O-vacancy defect near the interface of an amorphous Al2O3 film on amorphous SiO2, a-SiO2 side, 3.1 Å from interface 1, site with 2 Si nearest neighbors
functional: HISS
remark: one site in one model; includes a wider rearrangement of the stack; the same calculation in HSE06 missed its lab check
transition level above valence band of amorphous Al2O3 (+2/0): 2.60 eV